Calculated properties

We ran time-dependent LDA on YbHCl (P4/nmm) and found that its main peak of electron energy loss by TDDFT is 18.7 eV. We ran r2SCAN meta-GGA on orthorhombic Sr2YCu3O7 (Pmmm) and found that its root-mean-square Fermi velocity is 3.85 10⁵ m/s. When NaCdSb (Pnma) is calculated with r²SCAN+rVV10, the density is 5.39 g/cm³, the energy above competing phases is 10 meV/atom and the cohesive energy is 2.18 eV/atom. We ran DFT (PBEsol) on tetragonal Pt3BiP (P4mm) and found that its magnetic moment is 0.00 μB/atom. When rhombohedral ZrSnO3 (R3m) is calculated with r²SCAN+rVV10, the magnetic moment is 0.00 μB/atom. We ran r2SCAN meta-GGA on delta′-Ti2N (I41/amd) and found that its magnetic moment is 0.00 μB/atom. When rhombohedral Na2CN (R3m) is calculated with r²SCAN+rVV10, the formation energy is -0.13 eV/atom. We ran r2SCAN meta-GGA on rhombohedral RbSbF6 (R-3) and found that its calculated band gap is 6.33 eV. When rhombohedral Li2BaCd2Ge2 (R-3m) is calculated with r²SCAN+rVV10, the magnetic moment is 0.00 μB/atom. We ran r²SCAN+rVV10 on trigonal Mg2Zn2Nb2O9 (P-3c1) (spin polarisation off) and found that its density is 5.26 g/cm³ and its cohesive energy is 5.73 eV/atom. We ran r²SCAN+rVV10 on cubic Fr2NaInI6 (Fm-3m) and found that its magnetic moment is 0.00 μB/atom. When tetragonal LaBiTe2 (P4/mmm) is calculated with r²SCAN+rVV10, the calculated band gap is 0.00 eV. We ran scattering in proportion to the density of states in r²SCAN on tetragonal BeP2N4 (I-4) (temperature: 300, doping: 19) and found that its Seebeck coefficient with 10¹⁹ electrons per cm³ at 300 K, with scattering in proportion to the density of states is -153 μV/K and its Seebeck coefficient with 10¹⁹ holes per cm³ at 300 K, with scattering in proportion to the density of states is 523 μV/K. When hexagonal ZrTa3P4 (P-6m2) is calculated with r2SCAN meta-GGA, the density is 9.52 g/cm³, the energy above competing phases is 109 meV/atom, the cohesive energy is 6.44 eV/atom and the states at Fermi level is 0.57 per eV per atom. We ran DFT (PBEsol) on tetragonal ThPtSi3 (I4mm) and found that its density is 9.70 g/cm³ and its states at Fermi level is 0.32 per eV per atom. When cubic PbPdTe (P213) is calculated with r²SCAN+rVV10, the formation energy is -0.39 eV/atom. When monoclinic AgSc(SO4)2 (C2/m) is calculated with r²SCAN+rVV10, the density is 3.64 g/cm³, the energy above competing phases is 10 meV/atom and the cohesive energy is 4.93 eV/atom. We ran HSE06 hybrid DFT on orthorhombic NaLi2AuS2 (Ibam) and found that its calculated least direct gap is 3.39 eV, its density is 4.37 g/cm³ and its energy above competing phases is 13 meV/atom. We ran r2SCAN meta-GGA on Cu3Au-type MnPt3 and found that its root-mean-square Fermi velocity is 5.52 10⁵ m/s and its excess of the majority spin's squared plasma frequency over the minority's is 10.0 eV². We ran DFT (PBEsol) on γ-TiAl (P4/mmm) and found that its volume is 15.8 Å³/atom. When SrIr2As2 (P3221) is calculated with r2SCAN meta-GGA, the formation energy is -0.72 eV/atom. We ran r²SCAN+rVV10 on monoclinic KBi(IO3)4 (Cc) and found that its calculated excess of a free layer's least direct gap over its band gap is 0.02 eV, its depth of a free layer's highest filled level below the vacuum's is 7.48 eV, its step in the vacuum level across a free layer is 0.11 eV, its calculated excess of a free layer's band gap over the crystal's is 0.03 eV and its net moment of a free layer is 0 μB per nm². When orthorhombic Ag2ZnBr3Cl (Pmn21) is calculated with r²SCAN+rVV10, the density is 4.89 g/cm³, the energy above competing phases is 43 meV/atom and the cohesive energy is 2.70 eV/atom. We ran DD-r²SCANH with spin-orbit coupling on ZnC4O4 (C2/m) and found that its calculated band gap is 3.98 eV.